polar orthorhombic (Pca21) Hf0.5Zr0.5O2 with Sr on 3.12% of the cation sites and compensating vacancies on 1.56% of the O sites, clamped to the polar phase's (001) plane at -1% biaxial strain, in its own lowest orientation, one quasi-random Zr16Hf15SrO63 cell | r²SCAN+rVV10 | mean net Bader charge of Sr: 1.59 e | mean net Bader charge of Hf: 2.72 e | mean net Bader charge of Zr: 2.68 e | mean net Bader charge of O: -1.35 e
ZnInGaO4 (R3m), Rh on In's site, ordered model, neutral, 1e20 defects/cm³, averaged over directions | PBEsol (partly with r²SCAN force constants) + T-matrix and Boltzmann transport (remark: the same calculation in r2SCAN missed its lab check; the real, disordered material conducts heat much less well) | 300 K lattice thermal conductivity with phonon MFPs boundary-limited to 20 nm: 5.17 W m⁻¹ K⁻¹ | 300 K lattice thermal conductivity with phonon MFPs boundary-limited to 100 nm: 9.13 W m⁻¹ K⁻¹ | 300 K lattice thermal conductivity with phonon MFPs boundary-limited to 1000 nm: 15.4 W m⁻¹ K⁻¹
cubic NiSi₂ (nickel disilicide) (Fm3̄m), vacancy-mediated migration of Y, replacing nickel, with a nickel-site vacancy as its partner | r²SCAN | net Bader charge of the Y atom in the transition state: 1.44 e | μ(Y) at the transition state: 0 Bohr magnetons | transition-state relaxation volume: 20.8 Å³ | shortest Y-Si interatomic distance at the saddle point: 2.61 Å | shortest Y-Ni interatomic distance at the saddle point: 2.75 Å
indium zinc oxide (amorphous, 2 In per 1 Zn), In atom (bonded to 5 O at 2.08 to 2.25 Å), melt-quench model no. 6, without defects | r²SCAN with semicore states (remark: such values missed their lab check, which had only other elements; a learned potential made the glass; the sign means little, as η is near 1) | ¹¹⁵In NQCC (C_Q): 241 MHz
aqueous cleavage of the Si-Sb bond of SiH2(OH)-SbH2 (a cluster model of antimony-doped silicon) by water (helped by NH3), with 3 extra explicit water molecules and 1 M etchant, via an associative route | PBE0-D3(BJ)/SMD//B3LYP-D4 (remark: this method missed its lab check) | largest free energy barrier at 25 °C measured from the reactants or any preceding minimum: 50.9 kJ/mol | log10(k_Eyring/s⁻¹) per bond at 25 °C with 1 mol/L etchant: 3.9
clean Co(0001), ordered monolayer of the amine C10H6F17N (R-NH2 → RNH2*, R = 1H,1H,2H,2H-perfluorodecyl), molecules packed at 3.81 per nm², 2 to a cell | rev-vdW-DF2 (remark: this kind of calculation missed its lab check) | ML thickness (top atom of uncoated substrate to top atom of film, leaving out H): 14.2 Å
NiSi (Pnma), randomly placed Ir atoms on Ni sites, 12.0 per 100 lattice sites, or 24% of the Ni sites | GGA-PBEsol | closest Ir···Ir contact: 2.75 Å | smallest separation between any iridium atom and its nearest nickel neighbour: 2.65 Å | smallest separation between any iridium atom and its nearest silicon neighbour: 2.30 Å | closest Ni···Ni contact: 2.61 Å | smallest separation between any nickel atom and its nearest silicon neighbour: 2.20 Å | closest Si···Si contact: 2.56 Å
AlN(101̄0) surface with one NH₂ on every surface Al atom and one H on every surface N atom, etch step *Al + *NH2 + HCl(g) + H2O(g) → *Al-Cl + H2O(g) + NH3(g) (HCl turning NH2 into NH3, with H2O as the proton's relay), 0.93 nm² slab model | rev-vdW-DF2//r²SCAN+rVV10 (remark: not checked against measurements; a higher saddle may lie on the way; the saddle covers only a later part of the step) | activation energy relative to the start of the reaction path: 1.27 eV | relative TS energy (separated reactants = 0): -0.93 eV | overall reaction barrier, taken as the greatest climb from any state to a later one on the energy profile including desorption: 1.32 eV
alpha-gallium(III) nitride, F at the N position, C1 geometry, q = 0 | RPBE at r²SCAN's lattice | mean separation of the defect's fluorine atom from 2 neighbouring gallium atoms: 1.968 Å
amorphous phase of Hf₂Si₂O₅N₂, reaction Hf-N + HCl → Hf-Cl + H-N of one molecule with one Hf-N bond, 3 typical bonds, averaged | rev-vdW-DF2 on r²SCAN+rVV10 geometries (remark: the same calculation in r2SCAN+rVV10 missed its lab check on reaction energies; a learned potential made the glass; the search is unsure in glasses with a metal; many such bonds gave no path; at some sites the attacked bond doesn't fully break; at some sites it includes a lasting rearrangement of the glass) | reaction energy relative to the gas-phase molecule and the pristine glass (negative = exothermic): 0.67 eV
CH₃NH₂* → CH₃NH* + H* step on the (101) face of Al/Cu-terminated θ-CuAl₂ | rev-vdW-DF2 (remark: this method missed its lab check) | barrier height from the adsorbed reactant to the transition state: 0.98 eV | transition-state level on the energy profile, with the gas-phase reactant as zero: -0.08 eV
amorphous oxide with a metal composition of In:Ga:Zn = 5:1:6, O atom (of a hydroxyl; neighbours Zn at 1.94 Å (which has 4 O), Zn at 1.95 Å (3 O); H at 0.976 Å; 0.98 Å from the defect) at interstitial H (charge -1; as a hydroxyl; nearest metals Zn at 2.5 Å, Zn at 2.6 Å, Ga at 2.6 Å, Zn at 2.7 Å and Zn at 3.0 Å) | r²SCAN (remark: not checked against measurements; a learned potential made the glass; it may ionize in a larger cell; metals trap two of the electrons, and in HSE06 such forms are almost never as stable as charge +1; includes a lasting rearrangement of the glass; without the cell's charged background, about 0.2 eV higher per unit of positive charge; with the core hole its sign may differ) | initial-state O 1s core-level binding energy shift relative to the O average in the defect-free film: -0.27 eV | initial-state chemical shift of the O 1s XPS binding energy from the same atom's defect-free value: -0.39 eV